Calculated properties

Calculations on Cd substituting for Au (site 4 of 5) in tetragonal Mg3Au12In (P4/mmm, No. 123) (1 in 24) with r2SCAN yield a mean density of states in a window of roughly ±0.4 eV centred on E_F of 0.310 states/eV per atom. Calculations on ZrCoSi (Pnma) with MVS yield a mean density of states in a window of roughly ±0.4 eV centred on E_F of 0.686 states/eV per atom.